DFT results

orthorhombic AgCuB<sub>2</sub>Se<sub>4</sub> (P222<sub>1</sub>, orthorhombic)
functional: strained cells' stresses (r2SCAN)
longitudinal modulus, as AMSET was given it: 135 GPa

Sc4Te4Se (C2/m), (201) surface
functional: r2SCAN+rVV10
work function: 4.04 eV

Cs2S (P-3m1), (0001) surface
functional: r2SCAN+rVV10
surface energy: 0.08 J/m²

tetragonal CuAu<sub>3</sub>Ga<sub>3</sub>AlTe<sub>8</sub> (P-4, tetragonal), temperature: 600, bands: hse06, carriers: holes, doping: 19
functional: AMSET without the carriers' screening of phonons (r2SCAN's bands fitted to HSE06's, with spin-orbit coupling)
mobility of holes at 600 K by AMSET: 72 cm²/(V s)
mobility of holes at 600 K by AMSET along the second-best axis: 68 cm²/(V s)
share of polar phonons in the pure crystal's scattering of holes at 600 K: 94 %
rate at which polar phonons scatter holes in the pure crystal at 600 K: 49.7 per ps
mobility with 10¹⁹ holes per cm³ at 600 K by AMSET: 59 cm²/(V s)
conductivity with 10¹⁹ holes per cm³ at 600 K by AMSET: 94 S/cm

monoclinic Tl<sub>2</sub>Pb<sub>2</sub>O<sub>3</sub> (C2/c, monoclinic), temperature: 300
functional: r²SCAN
lattice thermal conductivity in its best direction at 300 K by the Boltzmann equation in r2SCAN: 1.32 W/(m K)
mean lattice thermal conductivity with one isotope of each element at 300 K by the Boltzmann equation in r2SCAN: 0.85 W/(m K)
share of the heat-carrying phonons' scattering that is by four-phonon collisions at 300 K by the Boltzmann equation in r2SCAN: 13.8 %
free path beyond which half of the heat is carried at 300 K by the Boltzmann equation in r2SCAN: 8.2 nm
lattice thermal conductivity along a at 300 K by the Boltzmann equation in r2SCAN: 0.82 W/(m K)
lattice thermal conductivity along b at 300 K by the Boltzmann equation in r2SCAN: 0.56 W/(m K)

Pb2MnO4 (Pbam), temperature: 300
functional: Boltzmann equation in PET-OMat, on a structure that the potential relaxed and DFT didn't
share of the lattice thermal conductivity that is tunnelling between modes at 300 K by the Boltzmann equation in a learned potential: 17.00 %
share of the heat-carrying phonons' scattering that is by four-phonon collisions at 300 K by the Boltzmann equation in a learned potential: 14.0 %
free path beyond which half of the heat is carried at 300 K by the Boltzmann equation in a learned potential: 6.3 nm
lattice thermal conductivity along a at 300 K by the Boltzmann equation in a learned potential: 1.43 W/(m K)
lattice thermal conductivity along b at 300 K by the Boltzmann equation in a learned potential: 1.34 W/(m K)
lattice thermal conductivity along c at 300 K by the Boltzmann equation in a learned potential: 3.09 W/(m K)

rhombohedral Co<sub>2</sub>GaRh<sub>3</sub>S<sub>8</sub> (R-3m, rhombohedral)
functional: r2SCAN+rVV10
calculated band gap: 0.44 eV

hexagonal MgSc<sub>2</sub>WN<sub>4</sub> (P6<sub>3</sub>/mmc, hexagonal)
functional: r²SCAN
volume: 10.6 Å³ per atom

CdI2-type titanium dichloride (P-3m1, trigonal)
functional: r2SCAN+rVV10
volume: 21.7 Å³ per atom

orthorhombic PbHfSe<sub>3</sub> (Pnma, orthorhombic), temperature: 300
functional: r2SCAN+rVV10
lattice thermal conductivity in its best direction at 300 K by the Boltzmann equation in r2SCAN: 2.44 W/(m K)
mean lattice thermal conductivity with one isotope of each element at 300 K by the Boltzmann equation in r2SCAN: 1.21 W/(m K)
share of the heat-carrying phonons' scattering that is by four-phonon collisions at 300 K by the Boltzmann equation in r2SCAN: 14.5 %
free path beyond which half of the heat is carried at 300 K by the Boltzmann equation in r2SCAN: 21.5 nm
lattice thermal conductivity along a at 300 K by the Boltzmann equation in r2SCAN: 0.67 W/(m K)
lattice thermal conductivity along b at 300 K by the Boltzmann equation in r2SCAN: 2.44 W/(m K)

KGeNbO5 (Pna21)
functional: r2SCAN+rVV10
bulk modulus: 66 GPa

monoclinic HfTi<sub>2</sub>Nb<sub>4</sub>Mo (C2/m, monoclinic)
functional: r²SCAN
energy of formation: 0.00 eV per atom

monoclinic manganese metavanadate
functional: r2SCAN+U
remark: the magnetic order is undecided
net moment: 0.56 μB per atom

monoclinic HoIr<sub>3</sub>O<sub>6</sub> (C2/m, monoclinic)
functional: r²SCAN
density: 11.11 g/cm³
energy above competing phases: 257 meV/atom

L10 CoPt (P4/mmm, tetragonal)
functional: r²SCAN
shear modulus: 98 GPa
Young's modulus: 258 GPa
observed: CoPt (phase not stated): Young's modulus 196.13 GPa (tempered after quenching, partly ordered)

tetragonal AgAl<sub>2</sub>SbTe<sub>2</sub> (I-4m2, tetragonal), carriers: holes
functional: a thermal average over PBEsol's bands (fitted to HSE06's, with spin-orbit coupling)
holes' conductivity mass on HSE06's bands: 0.445 mₑ

triclinic Y<sub>3</sub>Zr<sub>9</sub>Pt<sub>9</sub>Au<sub>3</sub>Sb<sub>16</sub> (P1, triclinic)
functional: r²SCAN
density: 10.24 g/cm³
energy above competing phases: 74 meV/atom
cohesive energy: 5.03 eV/atom

cubic TmMg<sub>7</sub>Pd<sub>8</sub>Sn<sub>8</sub> (F-43m, cubic)
functional: r²SCAN
density: 6.99 g/cm³
energy above competing phases: 13 meV/atom
states at Fermi level: 0.49 per eV per atom

(112)-oriented tetragonal BaAu<sub>2</sub>Bi<sub>2</sub> surface (I4/mmm, tetragonal)
functional: r2SCAN+rVV10
work function: 3.64 eV

cubic PaFeSb (F-43m, cubic)
functional: r²SCAN
largest atomic moment: 0.77 μB
magnetisation: 0.00 T

trigonal Sc<sub>3</sub>ZrTc<sub>8</sub> (P3m1, trigonal)
functional: linear response in r2SCAN
electron-phonon coupling λ: 2.14

trigonal Sr<sub>3</sub>Ti<sub>2</sub>TaO<sub>9</sub> (P-3c1, trigonal)
functional: r²SCAN
energy of formation: -3.39 eV per atom

(010)-oriented orthorhombic Li<sub>3</sub>GaGe<sub>2</sub> surface (Cmcm, orthorhombic)
functional: r2SCAN+rVV10
surface energy: 0.59 J/m²

orthorhombic NaBi<sub>4</sub>Mg<sub>2</sub>O<sub>4</sub>F<sub>9</sub> (Cmc2<sub>1</sub>, orthorhombic)
functional: a calculation of effective masses (r2SCAN on HSE06's structure, without spin-orbit coupling)
distance from the electrons' edge to the other spin's: 0.00 eV
electrons' distance to the next band at their edge: 0.34 eV
holes' least distance to the next band, among the states near their edge: 0.03 eV
hole mass in the lightest direction: 5.53 mₑ
distance from the holes' edge to the other spin's: 0.00 eV
holes' distance to the next band at their edge: 0.11 eV

NaZnSnAs (P212121)
functional: r²SCAN
shear modulus: 29 GPa
Young's modulus: 71 GPa

tetragonal TlCu<sub>2</sub>Se<sub>2</sub> (I4/mmm, tetragonal)
functional: isotropic Eliashberg theory in r2SCAN
superconducting temperature by isotropic Eliashberg theory in r2SCAN: 0.0 K

monoclinic Tl<sub>3</sub>InSb<sub>2</sub>Te<sub>2</sub>Se<sub>4</sub> (P2/m, monoclinic)
functional: HSE
calculated least direct gap: 0.74 eV

BaBi6O (P-3m1)
functional: r²SCAN
volume: 34.8 Å³ per atom

monoclinic La<sub>2</sub>ThGeNb<sub>2</sub>O<sub>12</sub> (C2/c, monoclinic)
functional: r²SCAN
bulk modulus: 140 GPa

In3S4 (Fd-3m)
functional: linear response in PBEsol
electron-phonon coupling λ: 1.20

(100)-oriented cubic BaSrTiSnO<sub>6</sub> surface (F-43m, cubic)
functional: r²SCAN
surface energy: 1.18 J/m²

PbSnTe2 (R3m)
functional: r²SCAN
energy of formation: -0.38 eV per atom